Simulation summary

- the reaction N2H4* → NH2NH* + H* on Rh(111) precovered with 1.9 acac per nm², 1.57 nm² cell, acac: acetylacetonate: harmonic transition-state theory on r2SCAN+rVV10//rev-vdW-DF2 (remark: the same calculation in rev-vdW-DF2 missed its lab check on clean surfaces' barriers; the barrier may be too high, as the path starts above the reactants' lowest state; any barrier to entering the layer is left out; the slab's lower magnetic state isn't used) decadic logarithm of the reactive sticking coefficient at 300 °C in the absence of blocking by the layer 0.0
- elementary step C₂H₂_ad → 2 CH_ad on Ir(111) with a C precoverage of 3.9 × 10¹⁴ atoms/cm², slab area 1.03 × 10⁻¹⁴ cm² per cell: harmonic transition-state theory on RPBE//rev-vdW-DF2 (remark: the search may have missed a lower arrangement of the layer; the barrier may be far too high, as the top wasn't joined to the reactant; any barrier to entering the layer is left out; no saddle, as the path falls straight to the products) decadic logarithm of the reactive sticking coefficient at 300 °C in the absence of blocking by the layer 0.0
- the reaction (CH3)3CNH2* → CH3C(CH2)(CH3)NH2* + H* on Mo(110) precovered with 3.6 PF3 per nm², 1.12 nm² cell: harmonic transition-state theory on optB88-vdW//rev-vdW-DF2 (remark: the same calculation in rev-vdW-DF2 missed its lab check on clean surfaces' barriers; any barrier to entering the layer is left out; may be too fast, as any rise to the separated fragments isn't counted) decadic logarithm of the reactive sticking coefficient at 300 °C in the absence of blocking by the layer 0.0
- surface reaction HCOOH(ads) → HCO(ads) + OH(ads) on CO-covered Ru(0001) (9.8 CO per nm²), slab area 1.02 × 10⁻¹⁴ cm² per cell: harmonic transition-state theory on r2SCAN+rVV10//rev-vdW-DF2 (remark: the same calculation in rev-vdW-DF2 missed its lab check on clean surfaces' barriers; the barrier may be too high, as the path starts above the reactants' lowest state; any barrier to entering the layer is left out) decadic logarithm of the reactive sticking coefficient at 300 °C in the absence of blocking by the layer -1.8
- reaction Al(CH3)3* → Al(CH3)2* + CH3* on Al-terminated θ-CuAl2(001) precovered with 1.6 hfac per nm², 1.83 nm² cell, hfac: hexafluoroacetylacetonate: harmonic transition-state theory on optB88-vdW//rev-vdW-DF2 (remark: the same calculation in rev-vdW-DF2 missed its lab check on clean surfaces' barriers; the barrier may be far too high, as the path may not begin at the reactant's lowest pose; the surface itself rearranges; the layer rearranges into a higher form than its reference, and a lower one may exist; may be too fast, as any rise to the separated fragments isn't counted) decadic logarithm of the reactive sticking coefficient at 300 °C in the absence of blocking by the layer -1.7
- dissociation of adsorbed SiH₃F into adsorbed SiH₂F and H on the Si/Ti-terminated Ti₅Si₃(0001) surface: harmonic transition-state theory on optB88-vdW//rev-vdW-DF2 (remark: the same calculation in rev-vdW-DF2 missed its lab check on barriers; the saddle has no imaginary mode on a rigid slab; the program warned about an electronic state; the barrier may be too low, as DFT didn't follow the whole path; it probably has a faster way to split; the saddle is mainly another motion than the bond's breaking) log10 of the reactive uptake coefficient per gas-surface collision at T = 300 °C 0.0
- the reaction HCN* → CH* + N* on Si-terminated tetragonal MoSi2(112) precovered with 16.9 Si per nm², 1.24 nm² cell: harmonic transition-state theory on r2SCAN+rVV10//rev-vdW-DF2 (remark: the same calculation in rev-vdW-DF2 missed its lab check on clean surfaces' barriers; the layer has a lower arrangement that the search missed; the barrier may be too high, as the path starts above the reactants' lowest state; the surface itself rearranges; counts from the reactant's rearranged layer; the top may be too high, as its layer is in a higher form than the reactant's) log10 of the reactive uptake coefficient per gas-surface collision at T = 300 °C 0.0
- TiF₄* → TiF₃* + F* on Si-terminated C54-TiSi₂(111) with 17.6 Ti/nm² preadsorbed, slab area 1.36 × 10⁻¹⁴ cm² per cell: harmonic transition-state theory on r2SCAN+rVV10//rev-vdW-DF2 (remark: the same calculation in rev-vdW-DF2 missed its lab check on clean surfaces' barriers; the saddle has no imaginary mode on a rigid slab; may be too fast, as any rise to the separated fragments isn't counted) log10 of the reactive uptake coefficient per gas-surface collision at T = 300 °C 0.0